{"compound": "Zr adatom on a free-standing 1H-MoTe₂ monolayer containing a single top-layer Te vacancy", "system": "at the highest point of the minimum-energy path through the sheet", "method": "r2SCAN+rVV10", "deformation energy of the sheet [eV]": 0.97}